First-principles data

Within vdW-DF-cx, Mg2AuAg (Fm-3m) (remark: doubtful: it includes the strain energy of another functional's geometry) is found to have a heat of formation of -0.4 eV per atom.

Experiment gives O3Ti2 (R-3c) a formation enthalpy of -1521 kJ/mol (trigonal, 298 K). corundum-type O₃Ti₂ was studied in rMS-RPBEl (remark: doubtful: it includes the strain energy of another functional's geometry), where its heat of formation equals -2.7 eV per atom.